Simulation summary

ZrFePb2O6 (zirconium iron lead oxide) (space group Fm-3m), on the lattice of TiFePb2O6 / DFT-r2SCAN / density of states within about 0.2 eV of the Fermi level: 0.363 states/eV per atom / spin polarisation near the Fermi level: -100 % / largest spin moment on one atom: 1.658 μB
Sc3Zr2N4 (scandium zirconium nitride) (space group R-3m) / AM05 / density of states within about 0.2 eV of the Fermi level: 0.330 states/eV per atom
Hg-Ag compound Hg4Ag3 (space group I4/mmm) / OFR2 / density of states within about 0.2 eV of the Fermi level: 0.334 states/eV per atom
Ag3LaZr2 (space group P4/mmm) / DFT-PBEsol / density of states within about 0.2 eV of the Fermi level: 1.154 states/eV per atom
EuIr2Sb2 (space group I4/mmm), on the lattice of EuNi2Sb2 / PBEsol+SOC / density of states within about 0.2 eV of the Fermi level: 1.260 states/eV per atom / largest spin moment on one atom: 6.474 μB / largest orbital moment on one atom, in size: 0.328 μB
Y2AsBi (space group P4/mmm), on the lattice of Y2AsSb / DFT-r2SCAN / density of states within about 0.2 eV of the Fermi level: 0.084 states/eV per atom
CsTiI3 (cesium titanium iodide) (space group P63/mmc), +2% biaxial strain in the (10-10) plane / DFT (LDA) / density of states within about 0.2 eV of the Fermi level: 0.888 states/eV per atom / spin polarisation near the Fermi level: 84.16 % / largest spin moment on one atom: 1.204 μB
Ru2Co3Pd2 (space group C2/m), on the lattice of Fe2Co3Pd2 / DFT-PBEsol / density of states within about 0.2 eV of the Fermi level: 1.275 states/eV per atom / spin polarisation near the Fermi level: -13.72 % / largest spin moment on one atom: 1.573 μB
Ba-Sr-Au compound BaSrAu3 (space group Amm2) / SCAN / density of states within about 0.2 eV of the Fermi level: 0.407 states/eV per atom
Ru3PtAl4 (space group R-3m) / DFT-PBEsol / density of states within about 0.2 eV of the Fermi level: 0.409 states/eV per atom
Sr2ZrPt3Sb4 (space group P-4m2), +2.4% biaxial strain in the (001) plane / TM / density of states within about 0.2 eV of the Fermi level: 0.431 states/eV per atom / mean in-plane stress, positive in tension: 2.185 GPa
Sc2CoSnGe (scandium cobalt tin germanide) (space group C2/m) / optB88-vdW / density of states within about 0.2 eV of the Fermi level: 0.613 states/eV per atom
Co-Pt-Cu compound Co3Pt2Cu (space group C2/m), -0.75% biaxial strain in the (001) plane / DFT-r2SCAN / density of states within about 0.2 eV of the Fermi level: 0.643 states/eV per atom / spin polarisation near the Fermi level: -55.97 % / largest spin moment on one atom: 2.024 μB / energy relative to the unstrained cell: 1.519 meV/atom / mean in-plane stress, positive in tension: -2.489 GPa
Ta-Mo compound Ta7Mo (space group I4/mmm), +1.5% biaxial strain in the (001) plane / DFT-PBEsol / density of states within about 0.2 eV of the Fermi level: 1.177 states/eV per atom / mean in-plane stress, positive in tension: 3.667 GPa
alpha-NbPt3 / TM / density of states within about 0.2 eV of the Fermi level: 0.602 states/eV per atom
Cu3AsS4 (space group P-43m), +1% biaxial strain in the (111) plane / BEEF-vdW / density of states within about 0.2 eV of the Fermi level: 0.435 states/eV per atom / energy relative to the unstrained cell: 1.303 meV/atom / mean in-plane stress, positive in tension: 1.134 GPa